Q: What does DFT-r2SCAN give for cubic Co5Ti [F-43m, No. 216] (+0.75% (001) biaxial strain) (remark: doubtful)?
A: The volume is 11.9 Å³/atom.

Task: estimate the DFT-r2SCAN result for hexagonal W2Ta [P63/mmc, No. 194].
Answer: volume 17.3 Å³/atom